formula, space group, functional, remark, result
ZrVAs2, "P6_3mc, no. 186", SevenNet-l3i5 (machine-learned potential), not the ground state, elastic stiffness constant C44 88.91 GPa; Poisson's ratio (Hill) 0.334
TiPdRhGa, "I-4m2, no. 119", PET-OMAD-S (machine-learned potential), -, elastic stiffness constant C44 79.79 GPa; Poisson's ratio (Hill) 0.337
SrLaAg2Sb2, P-3m1, SevenNet-l3i5 (machine-learned potential), -, elastic stiffness constant C44 16.63 GPa; Poisson's ratio (Hill) 0.342; longitudinal sound velocity vl (polycrystalline) 3.330 km/s; transverse elastic wave velocity in the polycrystal 1.634 km/s; elastic Debye temperature θD 179.0 K
V2GeO, "R3m, no. 160", MACE-MPA-0 (machine-learned potential), doubtful: it relaxed to a cell whose proportions differ from the given one's by over 8%, elastic stiffness constant C44 42.97 GPa; Poisson's ratio (Hill) 0.342; longitudinal sound velocity vl (polycrystalline) 5.827 km/s; transverse elastic wave velocity in the polycrystal 2.853 km/s; elastic Debye temperature θD 397.6 K
Zr3MnO, Pm-3m, DFT-HSE06, -, elastic stiffness constant C44 65.79 GPa; highest spin moment of any atom 4.423 μ_B; Poisson's ratio (Hill) 0.295; longitudinal sound velocity vl (polycrystalline) 5.884 km/s; transverse elastic wave velocity in the polycrystal 3.174 km/s; elastic Debye temperature θD 405.1 K
SrMg2P2, "P-3m1, no. 164", PET-OMAD-S (machine-learned potential), -, elastic stiffness constant C44 47.60 GPa; Poisson's ratio (Hill) 0.202; longitudinal sound velocity vl (polycrystalline) 6.082 km/s; transverse elastic wave velocity in the polycrystal 3.716 km/s; elastic Debye temperature θD 431.3 K
K4InI5, I4/m, PET-MAD-S 1.6+D3(BJ) (machine-learned potential), -, elastic stiffness constant C44 3.08 GPa; highest Gamma-point phonon wavenumber of the calculated cell 119.7 cm^-1; Poisson's ratio (Hill) 0.292; longitudinal sound velocity vl (polycrystalline) 2.536 km/s; transverse elastic wave velocity in the polycrystal 1.375 km/s; elastic Debye temperature θD 130.9 K
Ti2MoPd, "P4/mmm, no. 123", EAM (force field), -, elastic stiffness constant C44 91.92 GPa; Poisson's ratio (Hill) 0.340; longitudinal sound velocity vl (polycrystalline) 5.599 km/s; transverse elastic wave velocity in the polycrystal 2.755 km/s; elastic Debye temperature θD 360.7 K